Formula & System & Theory & Remark & Shortest bond from adsorbate Cl to surface In [Å] & Shortest bond from adsorbate Hf to surface F [Å] & Largest Δr(Hf–Cl) upon adsorption [Å] \\
\hline
HfCl$_{4}$ on the (111) face of fluorinated bixbyite In$_{2}$O$_{3}$ with 10.1 F/nm² & coverage 0.56 per nm², intact & r2SCAN+rVV10 & one of several forms of this termination; a bond of the surface opens & 2.53 & 2.04 & 0.391 \\